Calculated properties

According to r2SCAN, triclinic tin silicide (SnSi3) (space group No. 1) has a volume per atom of 24 A^3/atom. At the r2SCAN level, orthorhombic SrZnSn5 intermetallic (space group No. 36) shows a volume per atom of 32 A^3/atom. According to r2SCAN, hexagonal CoPd2Cu intermetallic (space group No. 187) has a volume per atom of 13 A^3/atom. At the r2SCAN level, AgCuAl2S4 (space group Pc) shows a volume per atom of 20 A^3/atom. At the r2SCAN level, orthorhombic V4MnNi10 intermetallic (space group No. 71) shows a volume per atom of 11 A^3/atom. According to r2SCAN, MnTaO4 (space group I41md) has a volume per atom of 11 A^3/atom. At the r2SCAN level, tetragonal radium cadmium oxide (RaCdO2) (space group No. 140) shows a volume per atom of 19 A^3/atom. At the r2SCAN level, trigonal lithium oxide (Li4O) (space group No. 164) shows a volume per atom of 13 A^3/atom. According to r2SCAN, monoclinic barium tantalum oxide (Ba2TaO5) (space group No. 4) has a volume per atom of 16 A^3/atom. At the r2SCAN level, orthorhombic manganese titanium nitride (Mn3TiN3) (space group No. 36) shows a volume per atom of 11 A^3/atom. According to r2SCAN, triclinic nickel titanium niobium nitride (NiTi2NbN5) (space group No. 2) has a volume per atom of 11 A^3/atom. According to r2SCAN, Cr2NiIr3 (space group P-62m) has a volume per atom of 13 A^3/atom. At the r2SCAN level, β-KrF2 shows a volume per atom of 20 A^3/atom. At the r2SCAN level, cubic cadmium titanium sulfide (CdTi2S4) (space group No. 227) shows a volume per atom of 20 A^3/atom. At the r2SCAN level, tetragonal CaTa2Ni4 intermetallic (space group No. 139) shows a volume per atom of 15 A^3/atom. According to r2SCAN+rVV10, trigonal DyAl2PBr6 (space group No. 143) has a volume per atom of 29 A^3/atom.